ωB97X-D3(BJ) gives the gas-phase protonolysis TS for Al(C$_2$H$_5$)$_2$(OH) + H$_2$O → Al(C$_2$H$_5$)(OH)$_2$ + C$_2$H$_6$ (singlet path) a Al-C distance (breaking bond) of 2.11 Å, a Al-C Mayer bond order (breaking bond) of 0.68, a H-O distance (breaking bond) of 1.18 Å, a H-O Mayer bond order (breaking bond) of 0.54, a Al-O distance (forming bond) of 1.89 Å and a Al-O Mayer bond order (forming bond) of 0.64. ωB97X-D3(BJ) predicts that a ligand-exchange intermediate for Pt(CH$_2$CHCH$_2$)$_2$(g) + AlH$_3$(g) → PtH(CH$_2$CHCH$_2$)(g) + AlH$_2$(CH$_2$CHCH$_2$)(g) (singlet, with both the old and the new bonds) has a Al-C distance (bond that the reaction forms) of 2.03 Å and a Al-C Mayer bond order (bond that the reaction forms) of 0.90. ωB97X-D3(BJ) predicts that the isolated-molecule transition state of the protolysis AlH(CH$_3$)$_2$ + HN(CH$_3$)$_2$ → AlH(N(CH$_3$)$_2$)(CH$_3$) + CH$_4$ (singlet path) has a Al-C distance (breaking bond) of 2.18 Å, a Al-C Mayer bond order (breaking bond) of 0.57, a H-N distance (breaking bond) of 1.36 Å, a H-N Mayer bond order (breaking bond) of 0.34, a Al-N distance (forming bond) of 1.91 Å and a Al-N Mayer bond order (forming bond) of 0.65. ωB97X-D3(BJ) gives an intermediate of the gas-phase ligand exchange Ir(CH2CHCHCH2)Cp + AlCl3 → Ir(CH2CHCHCH2)Cl + AlCpCl2 (singlet, with both the old and the new bonds) a Al-C distance (bond that the reaction forms) of 2.05 Å and a Al-C Mayer bond order (bond that the reaction forms) of 0.90. ωB97X-D3(BJ) predicts that the transition state for gas-phase ligand exchange between Mo(CH$_2$CHCH$_2$)$_4$ and Al(CH$_3$)$_3$ to give Mo(CH$_2$CHCH$_2$)$_3$(CH$_3$) and Al(CH$_2$CHCH$_2$)(CH$_3$)$_2$ (singlet path) has a Al-C distance (forming bond) of 2.13 Å and a Al-C Mayer bond order (forming bond) of 0.77.